First-principles data

Within DFT-HSE06, TbYF6 [P321] (remark: 4f levels left out) is found to have a computed band gap of 10.12 eV.

Within r2SCAN+rVV10, Si3SeS5 [C2/m] is found to have a computed band gap of 2.53 eV.

Within DFT-r2SCAN, ordered MgIn0.2Ga1.2Al0.6Te4 [C2] is found to have a computed band gap of 1.64 eV.

Within GW (G0W0 from r2SCAN), BeSi2CN2 [Cmc2_1] (start: r²SCAN) is found to have a computed band gap of 4.59 eV.

Within DFT-HSE06, AgAl(AsO4)F [C2/c] is found to have a computed band gap of 3.61 eV.

AuScO2 [P63/mmc] was studied in G0W0 with spin-orbit coupling, where its computed band gap equals 3.23 eV.

Zr3N2F6 [P-62m] was studied in DFT-HSE06, where its computed band gap equals 4.38 eV.

LiB3N [P21/c] was studied in DFT-r2SCAN, where its computed band gap equals 0.77 eV.

perovskite CdHfO3 was studied in DFT-r2SCAN, where its computed band gap equals 3.10 eV.

CaCd15Ge15SiAs32 [P1] was studied in HSEsol, where its computed band gap equals 0.68 eV.

PbSiC2 [P3m1] was studied in DFT-PBEsol, where its computed band gap equals 0.71 eV.

Within DFT-HSE06, Mn2In2O7 [Fd-3m] is found to have a computed band gap of 2.64 eV.

Within DFT-HSE06, ordered MgSe0.75S0.25 [Pm-3m] is found to have a computed band gap of 2.82 eV.

Within DFT-r2SCAN, Ir2Si3 [P-3m1] is found to have a computed band gap of 0.00 eV.

CuGaCl4 [P-42c] was studied in DFT-HSE06, where its computed band gap equals 3.78 eV.

Lu2Y2Zr3N8 [P41212] was studied in DFT-HSE06, where its computed band gap equals 1.81 eV.

ordered Hf0.75Ti0.25B2O5 [P1] was studied in DFT-HSE06, where its computed band gap equals 4.02 eV.

Within r2SCANh, LiNb6O12 [C2/c] is found to have a computed band gap of 0.00 eV.

Within DFT-HSE06, Nb5V7O30 [Pm] is found to have a computed band gap of 2.94 eV.

Within DFT-HSE06, Hf17TiO19N11 [Cm] is found to have a computed band gap of 3.07 eV.

ZnSO4 [P2_12_12_1] was studied in DFT-HSE06, where its computed band gap equals 6.27 eV.

Within DFT-HSE06, Dy2Hf2O7 [Fd-3m] (remark: 4f levels left out) is found to have a computed band gap of 4.68 eV.

Ga2SnO4 [Ama2] was studied in DFT-HSE06, where its computed band gap equals 4.17 eV.

Within DFT-HSE06, Ca3V12O29(BO3) [P1] is found to have a computed band gap of 1.98 eV.